Computed values

PBE0-D3(BJ)/SMD//B3LYP-D4 with 12 explicit outer waters gives the reaction [Ru(C2O4)2(H2O)2]⁻(aq) ⇌ [Ru(C2O4)2(OH)(H2O)]²⁻(aq) + H⁺(aq) (ligand, in any protonation state: oxalate) (remark: the same calculation in ωB97M-V/SMD missed its lab check; the method's mean absolute error on like measurements is 2.2 log units) an acidity constant pK_a at 25 °C of 6.9. ωB97X-D3(BJ) gives the transition state for protolytic elimination of HF from IrF6 + CH3C(O)OH to form Ir(CH3C(O)O)F5 in the gas phase (quartet path) an imaginary frequency ν‡ (absolute value) of 152 cm-1, a sum of Hirshfeld charges on the atoms of the first reactant of -0.37 e and a net spin population on the first reactant fragment of 1.99. LC-ωPBE-D3(BJ)/SMD//B3LYP-D4 predicts that the cleavage of the Si–O bond of Si(OH)3-OH by F⁻ in water (1 further explicit water, etchant at 1 mol/L, associative path) (remark: this method missed its lab check; with so few waters the separated reactants lie too high, so the etchant seems too reactive) has a ΔG of the reactant complex vs. separated reactants (25 °C) of -10.7 kJ/mol, a first transition-state free energy referenced to the reactants at infinite separation (silicon–fluorine bond formation, 25 °C) of 8.8 kJ/mol, a Gibbs free energy of the intermediate (adduct) relative to the separated reactants at 25 °C of -4.5 kJ/mol, a Gibbs energy of the Si–O cleavage/H-transfer transition state TS2 at 25 °C relative to the reactants at infinite separation of 53.7 kJ/mol and a relative Gibbs energy of the post-reaction complex (25 °C, separated reactants as zero) of 5.4 kJ/mol. HSE predicts that a Si atom (bonded to 4 Si at 2.34 to 2.36 Å; 3.8 Å from the defect's centre; 6.5 Å into the Si from the other interface) at a Si vacancy (charge -1; spin moment 1 μB; 8.6 Å into the Si from the interface) in a stack of SiO2 on (110) silicon (remark: one small model of the interface) has an IAO atomic charge of silicon in the electronic ground state of 0.01 e.